Computed values

Crystal & System & Method & Remark & Result \\
\hline
gas-phase reaction Hf(CH3O)(MeCp)2(CH3) + cyclo[NHSiH2NHSiH2] → Hf(NHSiH2NHSiH2CH3)(CH3O)(MeCp)2 & second reactant: a molecular model of a silazane ring of two Si; surface modeled: silicon nitride & r2SCAN-D4//ωB97X-D3(BJ) & not checked against measurements; a structure keeps a stray imaginary mode & 298 K activation enthalpy for the singlet channel measured from the separated-reactant asymptote 63.5 kJ mol⁻¹ \\
gas-phase reaction SiH3Br → SiHBr + H2 & - & ωB97M(2)//PBE0-D3(BJ) & the same calculation in ωB97M-V missed its lab check on main-group barriers & enthalpy of activation at 298 K for a single step 266.0 kJ mol⁻¹ \\
gas-phase reaction GaMe2(NiPr2) → GaHMe2 + iPrN=CMe2 & - & ωB97M(2)//PBE0-D3(BJ) & not checked against measurements & ΔH‡ (298 K), one step 137.7 kJ mol⁻¹ \\
gas-phase reaction TiCp(OMe)3 + H2O → TiCp(OH)(OMe)2 + MeOH & - & ωB97M-V//PBE0-D3(BJ) & not checked against measurements; the barrier from the reactants' complex may be much higher & single-step enthalpy barrier at 298 K from separated reactants 26.3 kJ mol⁻¹; ΔG^‡ at 298 K, 1 bar for one step, referenced to isolated reactants 79 kJ mol⁻¹; ΔG^‡ at 500 K, 1 bar for one step, referenced to isolated reactants 113 kJ mol⁻¹; ΔG^‡ at 700 K, 1 bar for one step, referenced to isolated reactants 146 kJ mol⁻¹ \\
the gas-phase protolysis SiH2I2 + N2H4 → SiH2INHNH2 + HI & - & PBE0-D3(BJ)//ωB97X-D3(BJ) & the same calculation in ωB97M-V missed its lab check on activation energies; the saddle lies below the separated products & 298 K activation enthalpy for the singlet channel measured from the separated-reactant asymptote -0.5 kJ mol⁻¹ \\
metathesis reaction SiCl(CH$_3$)$_3$ + SiH$_2$Cl$_2$ → SiCl$_2$(CH$_3$)$_2$ + SiH$_2$ClCH$_3$ in the gas phase & - & CCSD(T)//ωB97X-D3(BJ) & not checked against measurements & 298 K activation enthalpy for the singlet channel measured from the separated-reactant asymptote 243.6 kJ mol⁻¹ \\
gas-phase reaction Al(N(CH3)2)Cl2 → AlHCl2 + CH3NCH2 & - & r2SCAN-D4//PBE0-D3(BJ) & the same calculation in ωB97M-V missed its lab check on main-group barriers; the saddle lies below the separated products & enthalpy of activation at 298 K for a single step 148.6 kJ mol⁻¹ \\
gas-phase reaction BH2OH → BHO + H2 & - & rev-vdW-DF2//PBE0-D3(BJ) & the same calculation in ωB97M-V missed its lab check on main-group barriers & enthalpy of activation at 298 K for a single step 205.1 kJ mol⁻¹ \\
gas-phase reaction W(OMe)6 → WH(OMe)5 + HCHO & - & ωB97M-V//PBE0-D3(BJ) & not checked against measurements & ΔH‡ (298 K), one step 235.0 kJ mol⁻¹; single-step barrier height in Gibbs free energy at 298 K and 1 bar 236 kJ mol⁻¹; single-step barrier height in Gibbs free energy at 500 K and 1 bar 236 kJ mol⁻¹; single-step barrier height in Gibbs free energy at 700 K and 1 bar 236 kJ mol⁻¹ \\
gas-phase reaction Pb(OiPr)4 → Pb(OH)(OiPr)3 + propene & - & ωB97M(2)//ωB97M-V & not checked against measurements & ΔH‡ (298 K), one step 242.0 kJ mol⁻¹ \\
the gas-phase reaction VO(OiPr)3 + HF → VOF(OiPr)2 + iPrOH & - & PBE0-D3(BJ) & not checked against measurements; the barrier from the reactants' complex may be much higher & single-step enthalpy barrier at 298 K from separated reactants 17.5 kJ mol⁻¹; activation entropy at 298 K and 1 bar for a single step, relative to separated reactants -133 J/(mol K) \\
gas-phase oxidative addition Ir(MeCp) + NH3 → IrH(MeCp)(NH2) & - & ωB97M-V//ωB97X-D3(BJ) & this method missed its lab check on activation energies; strong spin-orbit coupling is left out & transition-state enthalpy relative to the separated reactants at 298 K for the triplet pathway -67.1 kJ mol⁻¹ \\